Simulation summary

According to r²SCAN, Ag₃Ga₂Sn (No. 63) has a width of the energy range where the principal components of Re ε differ in sign of 0.00 eV and an average interband ε₂ between 800 and 2500 nm of 48.
According to r2SCAN+rVV10, Ag2HgBr3Cl (Cm) has a density of states effective mass for electrons of 0.32 m0, an effective density of states in the conduction band at 300 K of 4.4e+18 cm⁻³, an energy difference between the first and second conduction bands of 2.08 eV, a m_h of 1.7 m0, a hole density-of-states effective mass of 6.4 m0 and an effective valence band density of states (300 K) of 4e+20 cm⁻³.